Formula & Space group & Functional & Minimum optical phonon frequency ω$_{min}$ at the Γ point (imaginary modes negative) [cm⁻¹] \\
\hline
ordered Si$_{0.5}$Ge$_{0.5}$ & R3m, #160 & GFN1-xTB (tight binding) & 70.41 \\
ordered HfGe$_{0.5}$Sn$_{0.5}$ & R3m, #160 & r2SCAN meta-GGA & 95.83 \\
GeSi3 & R3m & SCAN & 89.30 \\
Cu$_{4}$In$_{7}$Sn & P$\bar{4}$3m, #215 & DFT-LDA & 74.11 \\
HfO2 & P42/nmc & DFT (PBE) & 54.64 \\
BaAg$_{5}$ & P6/mmm, #191 & DFT (PBEsol) & 33.46 \\
K$_{2}$Ge$_{2}$Si$_{2}$O$_{7}$ & P$\bar{3}$m1, #164 & SevenNet-0 (machine-learned potential) & 57.60 \\
ordered Hf$_{0.5}$Ti$_{0.5}$S$_{2}$ & P$\bar{4}$m2, #115 & MACE-MPA-0 (machine-learned potential) & 25.10 \\